* scheelite-type erbium vanadate: r2SCAN meta-GGA formation energy -3.30 eV atom⁻¹
* Al5Sb3Te3 (Pmm2, no. 25): r2SCANh formation energy -0.43 eV atom⁻¹
* Ge2La2Pd5 (P4/mmm, no. 123): r2SCAN meta-GGA formation energy -0.85 eV atom⁻¹
* BeCd3S4 (I-42m, no. 121): HSE06+D3 formation energy -0.83 eV atom⁻¹
* scandium monotelluride (Fm-3m, no. 225): r2SCAN meta-GGA formation energy -1.26 eV atom⁻¹
* magnesium boronitride (P4/mmm, no. 123): r2SCAN meta-GGA formation energy -0.99 eV atom⁻¹
* Fe8Ni (I4/mmm, no. 139): DFT (PBEsol) formation energy 0.06 eV atom⁻¹
* PrYAl6 (P-6m2): r2SCAN meta-GGA formation energy -0.47 eV atom⁻¹
* FeMoO7V (P-1, no. 2): HSE06 hybrid DFT formation energy -2.05 eV atom⁻¹
* double perovskite barium indium tantalate: r2SCAN meta-GGA formation energy -2.98 eV atom⁻¹
* telluronevskite (Bi3Se2Te): r2SCAN+rVV10 formation energy -0.32 eV atom⁻¹
* MgZnTi2O6 (R3): r2SCAN+rVV10 formation energy -3.00 eV atom⁻¹